Computed values

According to vdW-DF, a neutral hydrogen interstitial (H_i) in Mn2Ba2As2O (space group C2/m) (28-atom cell) has a net magnetic moment of the simulation cell (spin only) of 1 μ_B and a maximum spin magnetic moment on a single atom of 3.840 μ_B.
At the SOGGA level, a (110)-oriented surface of AlAg (space group P4/mmm) (10.1 Å film) (remark: doubtful) shows a density of states N(E) averaged over approximately EF ± 0.2 eV of 0.397 states/eV per atom.
At the r2SCAN+D4 level, a neutral Ag vacancy (site 1 of 3) in Ba4Ag3Ga (space group Pmm2) (32-atom cell) shows a density of states N(E) averaged over approximately EF ± 0.4 eV of 0.808 states/eV per atom.
According to LDA, the (11-20) surface of InAl3As4 (space group P3m1) (10.2 Å film) has an electron affinity of 3.98 eV.
At the rMGGAC level, Bi substituting for Si (site 2 of 2) in Mg3FeAl9Si5 (space group P31m) (1 in 15) shows a density of states N(E) averaged over approximately EF ± 0.4 eV of 0.184 states/eV per atom.
At the PBEsol level, a (10-10)-oriented surface of Zn2IrSr (space group R-3m) (9.9 Å film) shows a density of states N(E) averaged over approximately EF ± 0.2 eV of 0.436 states/eV per atom.
At the BEEF-vdW level, the (110) surface of MgScRhZn (space group F-43m) (9.0 Å film) shows a workfunction of 3.67 eV.
According to HSEsol, ilmenite-type ZnGeO3 (space group R-3) has an electron effective mass m* of 0.26 mₑ.
At the LDA level, a neutral nickel vacancy defect (Vac_Ni) (6-fold site) in AlNiSc (space group P31m) (27-atom cell) shows a density of states N(E) averaged over approximately EF ± 0.4 eV of 0.661 states/eV per atom.
According to PET-OMAD-S+D3(BJ) (machine-learned potential), HfSn2S6 (space group P-31m) has an atomic volume of 21.1 Å3/atom.
According to PBEsol, a (100)-oriented surface of CrB-type VB (7.5 Å film) has a density of states N(E) averaged over approximately EF ± 0.2 eV of 0.792 states/eV per atom.
According to r2SCAN+D3(BJ), a 2D sheet of Ga5InSe5S (space group Cm) (1 layer) (remark: doubtful) has an IP of 6.04 eV.
According to r2SCAN+rVV10+SOC, potassium incorporated on the tungsten sublattice (K_W) in AlWO4 (space group Cmmm) (1 in 4) has a ΔE_sub of 4.87 eV.
At the HSE06 level, PdRb2SSe (space group Cm) shows a theoretical Eg of 2.08 eV.
According to PBEsol, the (110) surface of LiZrRhSn (space group F-43m) (6.8 Å film) has a workfunction of 3.39 eV.
According to PBEsol, S substituting for I in NbSe2IBr (space group P-1) (1 in 6) (remark: doubtful: it includes the strain energy of another functional's geometry) has a ΔE_sub of 0.87 eV.